Computed values

adsorbate-free wurtzite-structure ZnO(10-10), ordered monolayer of the thiol C12H10S (R-SH → RS* + H*, R = biphenyl-4-yl, H* on a surface anion), 1-molecule cell, 2.98 molecules/nm²; BEEF-vdW on rev-vdW-DF2 geometries (remark: this kind of calculation missed its lab check; such changes were mostly too negative); coating-induced work function change Δφ from the vacuum level shift under flat-band conditions: -0.61 eV
HfO2 in Pca21, Si on Hf's site next to interstitial H, charge 0, spin 1/2, about C1 symmetry, nucleus: O with 1 Si at 1.64 Å and 2 Hf at 2.19 to 2.21 Å, 1.64 Å from the atom with the most spin; HSE06 hybrid DFT (remark: this charge is never the stable one; the electron may be partly the host's own); ¹⁷O HFC principal value Aii (lowest in magnitude): -45.2 MHz; principal component of A(¹⁷O) with the second-largest magnitude: -46.1 MHz; ¹⁷O HFC principal value Aii (greatest in magnitude): -83.6 MHz; core-polarisation term of the isotropic ¹⁷O HFCC: 9.38 MHz
(O2)_i in a-GaZnO (Ga:Zn = 1:1), located by a void, where at net charge 0 it sits as triplet molecular O2, one end forming a 2.36 Å Zn–O bond and the other O free of metal bonds; HSE06 hybrid DFT (remark: a learned potential made the glass; not checked against measurements, and a related check on crystals missed; one site in one model); trap depth Ec − Et (0/2−): 0.95 eV; trap depth Ec − Et (0/−): 1.08 eV; trap depth Ec − Et (−/2−): 0.82 eV
InP in #216, Se substituting for P at the P core of a 90° Shockley partial, Burgers vector 1/6⟨112⟩, line along ⟨110⟩, glide plane (111), core structure: glide set, with the double-period reconstruction, one defect per 16.7 Å of line; HSE06 on r2SCAN geometries (remark: the same calculation in r2SCAN missed its lab check in Si; only the best place tried, as it's hardly bound or is repelled; includes the potential of a charged line, which depends on the cell); Eb to the dislocation (q = +1, Eb > 0 attractive): -0.15 eV
TaN in #189, Cr dissolved, Δμi ≤ 0 and vacancy E_f ≥ 0 as the only bounds on the rich limits, no limits from other compounds; r2SCAN meta-GGA (remark: this method missed its lab check; may not be converged with the cell's size; this route is in doubt); equilibrium activation energy Q for diffusion via Ta vacancies in the Ta-rich limit, measured from its lowest-energy site: 6.86 eV; equilibrium activation energy for diffusion by the Ta vacancy mechanism, relative to its most stable site (N-rich limit): 4.16 eV
wz-CdS (P6_3mc) with 2.78% Br substitution on the S sublattice, 5.5×10²⁰ cm⁻³, periodic doping, neutral charge state, lattice vectors held at pristine r2SCAN+rVV10 values, SOC off; HSE06 on r2SCAN geometries (remark: this method missed its lab check); computed dopant-induced band-gap change ΔEg between host-derived band edges: -0.071 eV
Al(C2H5)3 on the Al-terminated (110) surface of D0₂₃ ZrAl3; detailed balance with unit sticking on optB88-vdW//rev-vdW-DF2 (remark: the same calculation in rev-vdW-DF2 missed its lab check on binding energies; some starts fell apart, so it may be short-lived); log10(k_des/s⁻¹) at 200 °C: 5.3; log10(k_des/s⁻¹) at 300 °C: 7.6; log10(k_des/s⁻¹) at 400 °C: 9.2
bare β-Si3N4(0001), N atom (in C2H8NSi; bonded to 2 C and Si, and to Si of the surface) of reacted SiH3(NMe2) (split into C2H8NSi (on N and Si) and H (on Si)), coverage 0.67 per nm²; r2SCAN ΔSCF on r2SCAN+rVV10 geometries (remark: not checked against measurements; the surface is metastable, as it has a lower form; other products may be lower); core-level N 1s binding-energy shift (relative to N bonded to 2 C and Si in gaseous SiH3(NMe2)): 1.87 eV; initial-state part of the N 1s shift (relative to N bonded to 2 C and Si in gaseous SiH3(NMe2)): 3.45 eV; final-state (screening) part of the N 1s shift (relative to N bonded to 2 C and Si in gaseous SiH3(NMe2)): -1.58 eV
bare GaN(10-10) surface, reaction N2H4(g) → NH2* + NH2* (dissociative adsorption; NH2 goes to the Ga atom and NH2 to the N atom) at two bonded surface atoms (bare Ga and bare N), A = 1.32 nm² per surface cell; r2SCAN+rVV10 (remark: its electronic state is in doubt); TS distance between the N and Ga atoms that become bonded: 2.04 Å; TS distance between the two N atoms that become bonded: 2.31 Å; d(N–N) at the TS (bond cleaved): 2.25 Å; lower bound on the imaginary frequency of the transition state: 263 1/cm
amorphous 1:1:4 indium-gallium-zinc oxide, O atom (bonded to 1 In and 3 Zn at 1.90 to 2.34 Å), defect-free quenched configuration #5; HSE06 on r2SCAN geometries (remark: such values missed their lab check; a learned potential made the glass; the sign means little, as η is near 1); ¹⁷O C_Q: -3.96 MHz
amorphous 2:3:1 indium-gallium-zinc oxide, 10 non-hydroxyl O atoms (those within 4 Å of the defect) at interstitial H (charge +1; as a hydroxyl; nearest metals Ga at 2.6 Å, In at 2.7 Å, In at 2.7 Å, Zn at 3.2 Å and Ga at 3.2 Å); r2SCAN meta-GGA (remark: not checked against measurements; a learned potential made the glass; includes a lasting rearrangement of the glass; without the cell's charged background, about 0.2 eV higher per unit of positive charge); average initial-state O 1s core-level binding energy shift relative to the same atoms in the defect-free structure: 0.08 eV
the reaction cyclo[C(CHCH2)CH(O)CHCHCH]* + O* → cyclo[C(CHCH)CH(O)CHCHCH]* + OH* on Rh(100); r2SCAN+rVV10//rev-vdW-DF2 (remark: the same calculation in rev-vdW-DF2 missed its lab check); activation energy relative to the separately adsorbed reactants: 1.36 eV